Computed values

- B2CS in I-42d, No. 122: DFT-r2SCAN formation energy per atom -0.23 eV atom⁻¹
- Sn2Sb2Te4S in P-3m1, No. 164: r2SCAN+rVV10 formation energy per atom -0.22 eV atom⁻¹
- Pa2PbO6 in P-3m1, No. 164: DFT-r2SCAN formation energy per atom -3.32 eV atom⁻¹
- AlTi3C4 in Pm-3m, No. 221: DFT-r2SCAN formation energy per atom -0.55 eV atom⁻¹